Calculated properties

| compound | space group | method | remark | result |
|---|---|---|---|---|
| K<sub>2</sub>CuSb | Cmcm | r2SCAN+rVV10 | - | elastic constant (C44) 21.9 GPa; elastic constant (C55) 8.0 GPa; elastic constant (C66) 3.2 GPa |
| ScPdAu<sub>6</sub> | C2/m | r²SCAN | - | elastic constant (C11) 194 GPa; elastic constant (C12) 139 GPa; elastic constant (C13) 117 GPa; elastic constant (C22) 176 GPa; elastic constant (C23) 125 GPa; elastic constant (C33) 204 GPa |
| Ti<sub>4</sub>ZnSn | C2/m | r²SCAN | - | elastic constant (C44) 92.6 GPa; elastic constant (C55) 82.9 GPa; elastic constant (C66) 109 GPa; elastic constant (C15) -30.6 GPa; elastic constant (C25) 0.1 GPa; elastic constant (C35) 9.3 GPa |
| FeAu<sub>2</sub>InO<sub>6</sub> | C2/c | r2SCAN+U | - | elastic constant (C44) 35.8 GPa; elastic constant (C55) 60.2 GPa; elastic constant (C66) 67.2 GPa; elastic constant (C15) 63.1 GPa; elastic constant (C25) -14.2 GPa; elastic constant (C35) 17.6 GPa |
| La<sub>2</sub>Ni<sub>2</sub>O<sub>5</sub> | C2/c | r2SCAN+U | - | elastic constant (C46) 2.2 GPa |
| Y<sub>2</sub>CuGe<sub>2</sub>O<sub>8</sub> | Cm | r²SCAN | - | elastic constant (C44) 59.9 GPa; elastic constant (C55) 64.4 GPa; elastic constant (C66) 23.4 GPa; elastic constant (C15) -16.5 GPa; elastic constant (C25) -2.4 GPa; elastic constant (C35) -46.0 GPa |
| Zn<sub>2</sub>(PO<sub>4</sub>)F | C2/c | r²SCAN | - | elastic constant (C11) 211 GPa; elastic constant (C12) 112 GPa; elastic constant (C13) 107 GPa; elastic constant (C22) 183 GPa; elastic constant (C23) 87.2 GPa; elastic constant (C33) 214 GPa |
| Ba2CaWO6 | Fm-3m | r²SCAN | - | elastic constant (C11) 246 GPa; elastic constant (C12) 64.0 GPa; elastic constant (C44) 59.8 GPa |
| ZrNiAl<sub>3</sub> | Pnma | r²SCAN | - | elastic constant (C11) 223 GPa; elastic constant (C12) 78.7 GPa; elastic constant (C13) 77.4 GPa; elastic constant (C22) 222 GPa; elastic constant (C23) 83.4 GPa; elastic constant (C33) 215 GPa |
| ScVO2(SeO3)2 | P21/c | r²SCAN | - | elastic constant (C44) 20.8 GPa; elastic constant (C55) 24.2 GPa; elastic constant (C66) 31.0 GPa; elastic constant (C15) 7.9 GPa; elastic constant (C25) 10.1 GPa; elastic constant (C35) 4.6 GPa |
| GdPdSn | Pnma | r²SCAN | - | elastic constant (C11) 139 GPa; elastic constant (C12) 53.0 GPa; elastic constant (C13) 62.8 GPa; elastic constant (C22) 158 GPa; elastic constant (C23) 99.2 GPa; elastic constant (C33) 154 GPa |
| KAu(NO3)4 | P21/c | r²SCAN | - | elastic constant (C11) 20.5 GPa; elastic constant (C12) 11.7 GPa; elastic constant (C13) 6.0 GPa; elastic constant (C22) 17.0 GPa; elastic constant (C23) 7.5 GPa; elastic constant (C33) 16.0 GPa |
| ScNi<sub>5</sub>Al<sub>4</sub> | P4/mmm | r²SCAN | - | elastic constant (C11) 192 GPa; elastic constant (C12) 139 GPa; elastic constant (C13) 140 GPa; elastic constant (C33) 222 GPa; elastic constant (C44) 104 GPa; elastic constant (C66) 115 GPa |
| YAg3 | Pmmn | r²SCAN | - | elastic constant (C11) 136 GPa; elastic constant (C12) 63.5 GPa; elastic constant (C13) 67.8 GPa; elastic constant (C22) 109 GPa; elastic constant (C23) 68.5 GPa; elastic constant (C33) 125 GPa |
| AgCuAl<sub>2</sub>Se<sub>4</sub> | I-42m | r²SCAN | - | elastic constant (C11) 86.6 GPa; elastic constant (C12) 59.5 GPa; elastic constant (C13) 54.7 GPa; elastic constant (C33) 86.1 GPa; elastic constant (C44) 29.1 GPa; elastic constant (C66) 36.4 GPa |
| Cu<sub>2</sub>NiGeO<sub>4</sub> | P2/m | r2SCAN+U | - | elastic constant (C44) 30.5 GPa; elastic constant (C55) 33.9 GPa; elastic constant (C66) 85.7 GPa; elastic constant (C15) 1.1 GPa; elastic constant (C25) 0.0 GPa; elastic constant (C35) -7.4 GPa |
| Ba<sub>2</sub>ScPd<sub>3</sub>As<sub>4</sub> | P-4m2 | r²SCAN | - | elastic constant (C11) 132 GPa; elastic constant (C12) 49.1 GPa; elastic constant (C13) 52.9 GPa; elastic constant (C33) 97.0 GPa; elastic constant (C44) 45.2 GPa; elastic constant (C66) 27.4 GPa |
| Sr2RhPdN | P4/mmm | r²SCAN | - | elastic constant (C11) 112 GPa; elastic constant (C12) 28.9 GPa; elastic constant (C13) 36.5 GPa; elastic constant (C33) 318 GPa; elastic constant (C44) 20.3 GPa; elastic constant (C66) 24.8 GPa |
| Ag<sub>3</sub>Mg<sub>2</sub>RuO<sub>6</sub> | C2/m | r²SCAN | elastically unstable | elastic constant (C44) -59.0 GPa; elastic constant (C55) 8.1 GPa; elastic constant (C66) 67.5 GPa; elastic constant (C15) -5.0 GPa; elastic constant (C25) -0.1 GPa; elastic constant (C35) -13.5 GPa |
| La<sub>3</sub>SbO<sub>7</sub> | Cmcm | r²SCAN | - | elastic constant (C44) 57.9 GPa; elastic constant (C55) 87.6 GPa; elastic constant (C66) 70.6 GPa |
| Ag<sub>6</sub>MnF<sub>12</sub> | R-3 | r2SCAN+U | - | elastic constant (C15) -1.6 GPa |
| Ba<sub>2</sub>ZnSnS<sub>5</sub> | Cmc2<sub>1</sub> | r2SCAN+rVV10 | - | elastic constant (C11) 95.8 GPa; elastic constant (C12) 27.9 GPa; elastic constant (C13) 33.3 GPa; elastic constant (C22) 58.5 GPa; elastic constant (C23) 38.2 GPa; elastic constant (C33) 64.7 GPa |
| La<sub>2</sub>Y<sub>3</sub>ScTe<sub>6</sub> | C2/m | r2SCAN+rVV10 | - | elastic constant (C44) 70.8 GPa; elastic constant (C55) 19.1 GPa; elastic constant (C66) 14.5 GPa; elastic constant (C15) 23.7 GPa; elastic constant (C25) -12.3 GPa; elastic constant (C35) -10.8 GPa |
| Sc<sub>6</sub>Co<sub>2</sub>Si | Immm | r²SCAN | - | elastic constant (C11) 149 GPa; elastic constant (C12) 47.5 GPa; elastic constant (C13) 58.7 GPa; elastic constant (C22) 149 GPa; elastic constant (C23) 53.7 GPa; elastic constant (C33) 155 GPa |